Simulation summary

1. hydroxyl-terminated hexagonal La2O3(0001) with a surface OH density of 10.0 nm⁻², Al atom (in AlClHO; bonded to O and Cl, and to 2 O of the surface) of the adsorbed product of the step O-AlMeCl* + H2O → O-AlCl(OH)* + CH4 (earlier: AlMe2Cl monomer binds at O-H and loses Me as CH4), adsorption density 0.83 nm⁻²: r2SCAN on r2SCAN+rVV10 geometries (remark: one of several forms of this termination; the surface is metastable, as it has a lower form; the product may have lower forms) net Bader charge of the aluminum atom in the ground state 2.45 e
2. crystalline InGaZnO4 (R3m) at a substitutional As doping level of 1.4×10²¹/cm³ (Ga-site fraction 11.1%), host crystal with unmixed Ga and Zn layers at its undoped r2SCAN lattice constants, regularly spaced neutral dopants on sites with mirror symmetry only, without spin-orbit effects: TASK on r2SCAN geometries (remark: not checked against measurements; another form is close in energy, and other methods may prefer it) zone-folding-corrected conduction-band group velocity relative to the undoped band's, at the Fermi level that one electron per dopant would give 0.90, spectral weight of the unfolded conduction band at the level corresponding to one electron per dopant 83 %, fraction of conduction-band weight on arsenic at the level one electron per dopant would fill to 3.2 %, replaced-atom character of the undoped conduction band at the energy corresponding to a filling of one electron per dopant 2.1 %
3. overall reaction RhF6 (g) + 3H2 (g) → Rh (s) + 6HF (g): CCSD(T) with measured sublimation enthalpies 298 K reaction enthalpy -10.73 eV
4. Ir2 cluster adsorbed on the clean (-111) surface of monoclinic ZrO2, lowest-energy 3D or upright configuration: r2SCAN+rVV10 (remark: the heaped form may be barely stable, or a saddle) shortest Ir-Ir internuclear distance in the cluster 2.26 Å, nearest-neighbour distance to surface O 2.11 Å, net atomic charge summed over the cluster, Bader method -0.01 e, μ_spin(cluster), Hirshfeld 2.0 Bohr magnetons, cluster–substrate binding energy excluding the relaxation of the detached cluster (positive = bound) 2.54 eV
5. F⁻ attack on a TaO(OH)2-OTaO(OH)2 cluster representing Ta2O5 with Ta–O bond rupture in aqueous medium, microsolvated by 2 extra waters, 1 mol/L etchant, metal binds the entering ligand first: ωB97M-V/C-PCM//B3LYP-D4 (remark: this method missed its lab check; the change with temperature is unreliable; rough, as its top isn't a saddle; the metal has fewer neighbors than in many solids, so may react far more easily than its film; the metal may hold too few waters; ωB97M-V's barriers on metals are below measured ones; forms with a further bridge, which can be much lower, were left out) log10 of the reaction rate per bond in 1/s from the Eyring equation at 80 °C with 1 M etchant 4.6
6. rupture of the Si–N linkage of Si(NH2)F2–NHSiH3 (a molecular model of silicon nitride) by H3PO4 and H3O⁺ acting together in water, extra explicit H2O: 3, etchant: 1 mol/L, preassociated, mechanism: associative: LC-ωPBE-D3(BJ)/SMD//B3LYP-D4 (remark: this method missed its lab check; in ωB97M-V/SMD it lies below a neighboring minimum, so is no barrier from that side) Gibbs free energy change at 25 °C from the separated reactants to transition state 4 (H-transfer step) -85.6 kJ/mol
7. Si(100)-(2×1), with one Cl on each dimer atom, C atom (in C13H17HfO; bonded to 3 H and O) of reacted Hf(MeCp)2Me(OMe) (split into C13H17ClHfO (with Cl from the slab, with no bond to the surface) and CH3 (on Si)), coverage 0.42 per nm²: PBEsol ΔSCF on r2SCAN+rVV10 geometries (remark: not checked against measurements; other products may be lower) core-level C 1s binding-energy shift (relative to C bonded to 3 H and O in gaseous Hf(MeCp)2Me(OMe)) -0.49 eV
8. Mg and Ti co-doped wurtzite AlN (16.7% and 16.7% of cation sites, respectively), (0001) film biaxially strained by -1%, one Al32Mg8Ti8N48 SQS, P reversal in 48 f.u., lowest path found, path unconstrained: LDA (remark: not checked against measurements) ferroelectric switching barrier 72.9 meV per formula unit